Computed values

Q: What does HSE06 + Boltzmann transport with a constant relaxation time give for Nb₂GaC MAX phase (r2SCAN structure) (remark: the same calculation in r2SCAN missed its lab check on Hall coefficients for a constant mean free path; a component's sign depends on the scattering that is assumed; so anisotropic that a polycrystal's value can lie far from the mean)?
A: The ordinary Hall coefficient for B ∥ a and ωcτ ≪ 1 at 295 K (RH < 0 for electrons) is -3.88 ×10⁻¹⁰ m³/C, the weak-field ordinary Hall constant at 295 K for a c-axis field (positive if hole-like) is 0.161 ×10⁻¹⁰ m³/C and the direction-averaged initial slope dρ_H/dB of the ordinary Hall resistivity at 295 K (negative if electron-like) is -2.53 ×10⁻¹⁰ m³/C.

Task: estimate the r2SCAN + Boltzmann transport with electron-phonon scattering result for MoB (No. 141) (remark: this method missed its lab check on Hall coefficients for a constant mean free path).
Answer: ordinary Hall coefficient for B ∥ a and ωcτ ≪ 1 at 295 K (RH < 0 for electrons) -1.39 ×10⁻¹⁰ m³/C, weak-field ordinary Hall constant at 295 K for a c-axis field (positive if hole-like) -0.192 ×10⁻¹⁰ m³/C, direction-averaged initial slope dρ_H/dB of the ordinary Hall resistivity at 295 K (negative if electron-like) -0.992 ×10⁻¹⁰ m³/C and 295 K Hall mobility calculated from directional means (phonon scattering only) 7.5 cm2/V·s